Computed values

K₂PtCl₆(111) [Fm-3m]/HfO₂(111) [Fm-3m] by r2SCAN+rVV10 with HSE06 band edges => valence band lineup (K₂PtCl₆ measured from HfO₂) -0.48 eV, conduction band lineup (K₂PtCl₆ measured from HfO₂) -2.99 eV
NbO₂(101) [I4₁/a] with a TiSi₂(010) [Cmcm] overlayer by r2SCAN+rVV10 => shortest nearest-neighbor distance across the interface 1.78 angstrom, interface dipole barrier -0.04 eV
VRh on SiGe(001) by r2SCAN with HSE06 band edges (remark: this method failed its lab check) => barrier height ΦBn 0.69 eV, barrier height ΦBp 0.35 eV
ZrAg on 6H-SiC(000-1) by r2SCAN => interface energy 1.63 J/m^2
Fe(110) on KCl(110) (rock salt structure) by r2SCAN+rVV10 => film–substrate separation 2.53 angstrom
β-Ga₂O₃(010) covered by YGe by r2SCAN => interface energy -1.31 J/m^2
P42/mnm MgF2(110) on Fm-3m Au(100) by r2SCAN+rVV10 (remark: this method missed its lab check) => bulk-crystal DC dielectric constant of the film material in the thickness direction 5.29, bulk electronic dielectric constant of the film material normal to the interface 1.96
Te₂SO₇(110) [Pmn2₁] with a ZrCl₂(0001) [R3m] overlayer by r2SCAN+rVV10 => work of separation 0.19 J/m^2, shortest nearest-neighbor distance across the interface 3.01 angstrom, interface dipole barrier -0.27 eV
largely disordered Al₃Ru/HfO₂ interface, with 4.5 O/nm² at the interface by r2SCAN (remark: a learned potential made the glass; this method failed its lab check) => EWF 3.829 eV
Sr₂NI(10-14) [R-3m] with an InTe(110) [Fm-3m] overlayer by r2SCAN+rVV10 (remark: this method failed a lab check: work of separation) => work of separation 0.64 J/m^2
c-BN(110) covered by YRh₂ by r2SCAN => interface energy 3.63 J/m^2
Co₂FeSi(110) [Fm-3m] contact on Cu₃VS₄(110) [P-43m] by r2SCAN+rVV10 with HSE06 band edges (remark: this method failed a lab check: a barrier's change between two metals on one substrate) => barrier height ΦBn 0.81 eV, barrier height ΦBp 1.19 eV